Simulation summary

[DFT-r2SCAN] MoPt2-type VPt2 [Immm, orthorhombic], -2.25% biaxial strain in the (010) plane, other dimensions held: mean distance to the nearest neighbour = 2.650 Å, shortest distance from V to its first shell of neighbours = 2.659 Å, longest distance from V to its first shell of neighbours = 2.768 Å
[DFT-r2SCAN] Cs3TaS4 [I-43m, cubic], on the lattice of Tl3TaS4: mean distance to the nearest neighbour = 2.602 Å, mean distance from the Cs site to its 4 nearest neighbours = 3.163 Å
[DFT-HSE06] CaZrO3 [R-3c, rhombohedral] (remark: doubtful: two programs disagree under PBEsol): mean distance to the nearest neighbour = 2.132 Å
[DFT-r2SCAN] Co2Sn3 [P-3m1, trigonal], on the lattice of Co2In3: mean distance to the nearest neighbour = 2.657 Å, mean distance from the Sn site to its first shell of neighbours = 2.859 Å
[DFT-PBEsol] WRh [P4/nmm], on the lattice of WAg: mean distance to the nearest neighbour = 2.760 Å, mean distance from the Rh site to its 12 nearest neighbours = 2.851 Å
[DFT-HSE06] alpha-AgGaO2 [R-3m], +3% shear strain between [11-20] and [0001]: mean distance to the nearest neighbour = 2.021 Å, shortest distance from Ga to its first shell of neighbours = 1.996 Å, longest distance from Ga to its first shell of neighbours = 1.999 Å
[DFT-r2SCAN] diamond (C), +4.5% shear strain between [110] and [001]: mean distance to the nearest neighbour = 1.514 Å, shortest distance from C to its first shell of neighbours = 1.514 Å, longest distance from C to its first shell of neighbours = 1.575 Å
[DFT-r2SCAN] TaN [I41md], +2.4% biaxial strain in the (001) plane, other dimensions held: mean distance to the nearest neighbour = 2.264 Å, shortest distance from Ta to its first shell of neighbours = 2.264 Å, longest distance from Ta to its first shell of neighbours = 2.281 Å
[DFT-PBEsol] ZrP2 [P6/mmm, hexagonal], on the lattice of ZrGa2: mean distance to the nearest neighbour = 2.559 Å, mean distance from the P site to its 3 nearest neighbours = 2.357 Å
[DFT-r2SCAN] HfTiZrSn [P4mm, tetragonal], on the lattice of HfTiNbSn: mean distance to the nearest neighbour = 2.916 Å, mean distance from the Zr site to its 14 nearest neighbours = 3.153 Å
[DFT-PBEsol] TaNi2 [Cmcm, orthorhombic], on the lattice of TaPt2: mean distance to the nearest neighbour = 2.667 Å, mean distance from the Ni site to its 12 nearest neighbours = 2.876 Å
[DFT-PBEsol] RbLi2F3 [Immm, orthorhombic], on the lattice of KLi2F3: mean distance to the nearest neighbour = 2.021 Å, mean distance from the Rb site to its 8 nearest neighbours = 2.747 Å
[DFT-r2SCAN] LiTlCl2 [Cmcm, orthorhombic], +3% biaxial strain in the (010) plane, other dimensions held: mean distance to the nearest neighbour = 2.625 Å, shortest distance from Tl to its first shell of neighbours = 3.303 Å, longest distance from Tl to its first shell of neighbours = 3.337 Å
[DFT-r2SCAN] Cu3AsTe2Se2 [C2], +3% uniaxial strain along [001], other dimensions held: mean distance to the nearest neighbour = 2.460 Å, shortest distance from As to its first shell of neighbours = 2.522 Å, longest distance from As to its first shell of neighbours = 2.692 Å
[DFT-r2SCAN] K2MgGeSe4 [I-42m, tetragonal], +3.6% biaxial strain in the (110) plane, other dimensions held: mean distance to the nearest neighbour = 2.688 Å, shortest distance from Mg to its first shell of neighbours = 2.659 Å, longest distance from Mg to its first shell of neighbours = 2.661 Å
[DFT-r2SCAN] Hf2InB2 [Cmmm, orthorhombic], on the lattice of Ti2InB2: mean distance to the nearest neighbour = 2.179 Å, mean distance from the Hf site to its 6 nearest neighbours = 2.395 Å
[DFT-HSE06] K2SeO4 [I4/mmm, tetragonal], on the lattice of K2TeO4: mean distance to the nearest neighbour = 2.071 Å, mean distance from the Se site to its 6 nearest neighbours = 1.878 Å
[DFT-r2SCAN] BaPdGe3 [I4mm, tetragonal], -3% uniaxial strain along [110], other dimensions held: mean distance to the nearest neighbour = 2.697 Å, shortest distance from Ge to its first shell of neighbours = 2.523 Å, longest distance from Ge to its first shell of neighbours = 2.698 Å
[DFT-r2SCAN] Sr2Sn [Fm-3m], on the lattice of Sr2Ge: mean distance to the nearest neighbour = 3.311 Å, mean distance from the Sn site to its 8 nearest neighbours = 3.311 Å
[DFT-r2SCAN] Sb2SO6 [C2/c], -2.25% biaxial strain in the (010) plane, other dimensions held: mean distance to the nearest neighbour = 1.702 Å, shortest distance from Sb to its first shell of neighbours = 1.981 Å, longest distance from Sb to its first shell of neighbours = 2.172 Å
[DFT-r2SCAN] ThOsH6 [R-3m, rhombohedral], +3% biaxial strain in the (10-10) plane, other dimensions held: mean distance to the nearest neighbour = 1.794 Å, shortest distance from Os to its first shell of neighbours = 1.690 Å, longest distance from Os to its first shell of neighbours = 1.691 Å
[DFT-r2SCAN] Y2SbTe [P4/mmm, tetragonal], on the lattice of In2SbTe: mean distance to the nearest neighbour = 3.050 Å, mean distance from the Y site to its 6 nearest neighbours = 3.074 Å
[DFT-r2SCAN] Ti3SiN2 [P63/mmc], on the lattice of Ti3GeN2: mean distance to the nearest neighbour = 2.204 Å, mean distance from the Si site to its 12 nearest neighbours = 2.835 Å
[DFT-r2SCAN] ZnLaRu2Ge2 [P4mm, tetragonal], on the lattice of MgLaRu2Ge2: mean distance to the nearest neighbour = 2.601 Å, mean distance from the Zn site to its 10 nearest neighbours = 2.981 Å
[DFT-r2SCAN] SrSbAsO6 [P312, trigonal], on the lattice of BaSbAsO6: mean distance to the nearest neighbour = 1.969 Å, mean distance from the Sr site to its 6 nearest neighbours = 2.671 Å
[DFT-r2SCAN] YIn2Te2S2 [Cm], on the lattice of ScIn2Te2S2: mean distance to the nearest neighbour = 2.774 Å, mean distance from the Y site to its 3 nearest neighbours = 2.717 Å
[DFT-r2SCAN] Zr4RhCu [Cmmm], on the lattice of Ti4RhCu: mean distance to the nearest neighbour = 2.640 Å, mean distance from the Zr site to its 14 nearest neighbours = 2.900 Å
[DFT-r2SCAN] RbCuTe [P63/mmc, hexagonal], on the lattice of KCuTe: mean distance to the nearest neighbour = 2.907 Å, mean distance from the Rb site to its 12 nearest neighbours = 3.592 Å
[DFT-r2SCAN] In2Al2PSb3 [P3m1, trigonal], on the lattice of In2Al2PAs3: mean distance to the nearest neighbour = 2.487 Å, mean distance from the Sb site to its 4 nearest neighbours = 2.594 Å
[DFT-r2SCAN] In2Al3P5 [R3m, rhombohedral], on the lattice of In2Al3As5: mean distance to the nearest neighbour = 2.481 Å, mean distance from the P site to its 4 nearest neighbours = 2.534 Å
[DFT-r2SCAN] Sn2Ge3SiN8 [R3m], +1.5% uniaxial strain along [0001], other dimensions held: mean distance to the nearest neighbour = 1.944 Å, shortest distance from Sn to its first shell of neighbours = 2.019 Å, longest distance from Sn to its first shell of neighbours = 2.150 Å
[DFT-HSE06] Cs2LiInF6 [P-3m1, trigonal], +2.25% shear strain between [11-20] and [0001]: mean distance to the nearest neighbour = 2.284 Å, shortest distance from Cs to its first shell of neighbours = 3.140 Å, longest distance from Cs to its first shell of neighbours = 3.244 Å